formula, space group, theory, result
trigonal Si₃GeO₈, "P3m1, no. 156", DFT (PBEsol), crystal density 2.149 g cm⁻³; mean distance to the closest neighbouring atom 1.626 Å; a 5.373 Å; lattice parameter c 8.802 Å; mean Si–neighbor distance (4 nearest neighbors) 1.623 Å; mean Ge–neighbor distance (4 nearest neighbors) 1.722 Å
monoclinic GaInO₃, "Cm, no. 8", DFT (PBE), crystal density 6.162 g cm⁻³; mean distance to the closest neighbouring atom 1.977 Å; a 12.53 Å; b 3.226 Å; lattice parameter c 6.445 Å; lattice angle β of the conventional cell 105.8 deg
Sr4Hf3ZrO12, P4/m, DFT (PBEsol), crystal density 7.184 g cm⁻³; mean distance to the closest neighbouring atom 2.170 Å; a 5.717 Å; lattice parameter c 8.270 Å; mean Hf–neighbor distance (6 nearest neighbors) 2.066 Å; mean Zr–neighbor distance (6 nearest neighbors) 2.083 Å
cubic Ca₆SnGeO₂, "Fm3̄m, no. 225", DFT (PBEsol), crystal density 3.639 g cm⁻³; mean distance to the closest neighbouring atom 2.561 Å; a 9.460 Å; mean Sn–neighbor distance (12 nearest neighbors) 3.345 Å; mean Ge–neighbor distance (12 nearest neighbors) 3.345 Å
Ru3Pt, Imm2, DFT (PBEsol), crystal density 15.07 g cm⁻³; mean distance to the closest neighbouring atom 2.642 Å; a 2.712 Å; b 8.623 Å; lattice parameter c 4.695 Å; mean Ru–neighbor distance (12 nearest neighbors) 2.687 Å
monoclinic Ta₃Nb₄VC₆N₂, "Cm, no. 8", DFT (r2SCAN), crystal density 9.956 g cm⁻³; mean distance to the closest neighbouring atom 2.191 Å; a 16.64 Å; b 3.010 Å; lattice parameter c 7.675 Å; lattice angle β of the conventional cell 112.4 deg
TbYAl8, Imm2, DFT (PBEsol), crystal density 4.152 g cm⁻³; mean distance to the closest neighbouring atom 2.763 Å; a 4.411 Å; b 6.176 Å; lattice parameter c 13.61 Å; mean Tb–neighbor distance (13 nearest neighbors) 3.073 Å
monoclinic Hf₃VO₈, "C2/m, no. 12", DFT (PBEsol), crystal density 8.401 g cm⁻³; mean distance to the closest neighbouring atom 1.991 Å; a 9.452 Å; b 6.276 Å; lattice parameter c 4.761 Å; lattice angle β of the conventional cell 90.20 deg